First-principles data

When Ba2FeS3 [Pnma] (300 K) is calculated with r2SCAN+rVV10, the lattice component of thermal conductivity (κl) is 2.6 W/(m K), the phonon thermal conductivity of the isotopically pure crystal is 2.6 W/(m K), the lattice thermal conductivity κL for 100 nm grains is 1.8 W/(m K), the thermal diffusivity α (lattice only) is 1.8 mm²/s, the isochoric volumetric heat capacity is 1.48 MJ/(m³ K) and the heat-capacity-weighted phonon–phonon linewidth in per cent of frequency is 1.7. When orthorhombic zinc germanium nitride (300 K) is calculated with r²SCAN, the lattice thermal conductivity along the a axis is 62 W/(m K), the κph ∥ b is 64 W/(m K) and the LTC along the c-axis is 66 W/(m K). We ran r2SCAN+U on Mg2CoTa2O8 [C2/c] (600 K) and found that its lattice component of thermal conductivity (κl) is 2.8 W/(m K), its phonon thermal conductivity of the isotopically pure crystal is 2.8 W/(m K), its lattice thermal conductivity κL for 100 nm grains is 2.4 W/(m K), its thermal diffusivity α (lattice only) is 0.82 mm²/s, its isochoric volumetric heat capacity is 3.43 MJ/(m³ K) and its heat-capacity-weighted phonon–phonon linewidth in per cent of frequency is 3.9. We ran r2SCAN+rVV10 on TaNiS5 [Cmcm] (300 K) (remark: metallic, and in good metals electrons carry most of the heat; the lattice part leaves out scattering by electrons, so may be too high) and found that its lattice component of thermal conductivity (κl) is 13 W/(m K), its phonon thermal conductivity of the isotopically pure crystal is 13 W/(m K), its lattice thermal conductivity κL for 100 nm grains is 7.5 W/(m K), its thermal diffusivity α (lattice only) is 6.3 mm²/s, its isochoric volumetric heat capacity is 1.99 MJ/(m³ K) and its heat-capacity-weighted phonon–phonon linewidth in per cent of frequency is 0.97. When orthorhombic SrTcO3 (600 K) is calculated with r²SCAN, the lattice thermal conductivity along the a axis is 2.9 W/(m K), the κph ∥ b is 2.5 W/(m K) and the LTC along the c-axis is 2.8 W/(m K). We ran r2SCAN+rVV10 on CaLaAsTe [R3m] (300 K) and found that its lattice component of thermal conductivity (κl) is 5.6 W/(m K), its phonon thermal conductivity of the isotopically pure crystal is 5.7 W/(m K), its lattice thermal conductivity κL for 100 nm grains is 3.7 W/(m K), its thermal diffusivity α (lattice only) is 4.3 mm²/s, its isochoric volumetric heat capacity is 1.30 MJ/(m³ K) and its heat-capacity-weighted phonon–phonon linewidth in per cent of frequency is 0.82. We ran r²SCAN on Be2TeS [I-42d] (at 300 K) and found that its lattice component of thermal conductivity (κl) is 32 W/(m K), its phonon thermal conductivity of the isotopically pure crystal is 37 W/(m K), its lattice thermal conductivity κL for 100 nm grains is 10 W/(m K), its thermal diffusivity α (lattice only) is 18 mm²/s, its isochoric volumetric heat capacity is 1.80 MJ/(m³ K) and its heat-capacity-weighted phonon–phonon linewidth in per cent of frequency is 0.42. When hexagonal close-packed nickel (600 K) is calculated with r²SCAN (remark: metallic, and in good metals electrons carry most of the heat; by PBEsol, their part is 310 W/(m K) at 300 K; the lattice part leaves out scattering by electrons, so may be too high), the lattice component of thermal conductivity (κl) is 8.8 W/(m K), the phonon thermal conductivity of the isotopically pure crystal is 9.1 W/(m K), the lattice thermal conductivity κL for 100 nm grains is 7.9 W/(m K), the thermal diffusivity α (lattice only) is 2.3 mm²/s, the isochoric volumetric heat capacity is 3.85 MJ/(m³ K) and the heat-capacity-weighted phonon–phonon linewidth in per cent of frequency is 2.4. We ran r2SCAN+rVV10 on As2TeSe2 [C2/m] (300 K) and found that its lattice thermal conductivity along the a axis is 0.62 W/(m K), its κph ∥ b is 2.7 W/(m K) and its LTC along the c-axis is 0.83 W/(m K). We ran r²SCAN on Ca6CoN5 [P63/mcm] (600 K) and found that its lattice component of thermal conductivity (κl) is 2.6 W/(m K), its phonon thermal conductivity of the isotopically pure crystal is 2.6 W/(m K), its lattice thermal conductivity κL for 100 nm grains is 2.3 W/(m K), its thermal diffusivity α (lattice only) is 1.1 mm²/s, its isochoric volumetric heat capacity is 2.33 MJ/(m³ K) and its heat-capacity-weighted phonon–phonon linewidth in per cent of frequency is 5.3. When La4Co3MnO12 [P-1] (300 K) is calculated with r2SCAN+U, the lattice thermal conductivity along the a axis is 4.4 W/(m K), the κph ∥ b is 3.9 W/(m K) and the LTC along the c-axis is 3.3 W/(m K). We ran r²SCAN on Mg4B6O12Se [I-43m] (600 K) and found that its lattice component of thermal conductivity (κl) is 6.9 W/(m K), its phonon thermal conductivity of the isotopically pure crystal is 7.0 W/(m K), its lattice thermal conductivity κL for 100 nm grains is 5.0 W/(m K), its thermal diffusivity α (lattice only) is 2.0 mm²/s, its isochoric volumetric heat capacity is 3.42 MJ/(m³ K) and its heat-capacity-weighted phonon–phonon linewidth in per cent of frequency is 2.5. When Ca2VO3 [Immm] (600 K) is calculated with r2SCAN+U, the lattice component of thermal conductivity (κl) is 11 W/(m K), the phonon thermal conductivity of the isotopically pure crystal is 11 W/(m K), the lattice thermal conductivity κL for 100 nm grains is 6.5 W/(m K), the thermal diffusivity α (lattice only) is 3.3 mm²/s, the isochoric volumetric heat capacity is 3.18 MJ/(m³ K) and the heat-capacity-weighted phonon–phonon linewidth in per cent of frequency is 2.8. When Cu6GeNbS8 [P63mc] (300 K) is calculated with r²SCAN (remark: metallic, and in good metals electrons carry most of the heat; the lattice part leaves out scattering by electrons, so may be too high), the lattice component of thermal conductivity (κl) is 4.8 W/(m K), the phonon thermal conductivity of the isotopically pure crystal is 4.8 W/(m K), the lattice thermal conductivity κL for 100 nm grains is 2.1 W/(m K), the thermal diffusivity α (lattice only) is 2.4 mm²/s, the isochoric volumetric heat capacity is 1.98 MJ/(m³ K) and the heat-capacity-weighted phonon–phonon linewidth in per cent of frequency is 2.9. We ran r²SCAN on CaSnB2S6 [R-3] (at 300 K) and found that its lattice component of thermal conductivity (κl) is 2.5 W/(m K), its phonon thermal conductivity of the isotopically pure crystal is 2.5 W/(m K), its lattice thermal conductivity κL for 100 nm grains is 1.7 W/(m K), its thermal diffusivity α (lattice only) is 1.5 mm²/s, its isochoric volumetric heat capacity is 1.59 MJ/(m³ K) and its heat-capacity-weighted phonon–phonon linewidth in per cent of frequency is 2.5. When FeAlTiO5 [Cmc21] (600 K) is calculated with r2SCAN+U, the lattice component of thermal conductivity (κl) is 5.3 W/(m K), the phonon thermal conductivity of the isotopically pure crystal is 5.3 W/(m K), the lattice thermal conductivity κL for 100 nm grains is 3.8 W/(m K), the thermal diffusivity α (lattice only) is 1.5 mm²/s, the isochoric volumetric heat capacity is 3.48 MJ/(m³ K) and the heat-capacity-weighted phonon–phonon linewidth in per cent of frequency is 6.0.